Computed values

Crystal, Space group, Theory, Result
Fe5V14O32, P1, r²SCAN+U, net magnetization 0.21 T; spin polarisation at the Fermi level -3 %
GdKCs2Br6, "Fm-3m, #225", r²SCAN+rVV10, net magnetic moment μ 0.70 μB per atom